HSE06 hybrid DFT predicts that the point defect Ag_Ga in monoclinic Ga2O3 (charge -1, spin 1/2, on the Ga site with 6 O at a mean 2.00 Å, about C1 symmetry, nucleus: Ag with 6 O at 2.08 to 2.41 Å, part of the defect and with the most spin) (remark: transition-metal guests' couplings missed their lab check; the orbital term is left out, and may be large) has a principal ¹⁰⁷Ag hyperfine value (smallest in size) of 54.0 MHz, a principal ¹⁰⁷Ag hyperfine value (middle in size) of 91.8 MHz, a principal ¹⁰⁷Ag hyperfine value (largest in size) of 182 MHz and a core-polarization part of the isotropic ¹⁰⁷Ag hyperfine coupling of 22.4 MHz.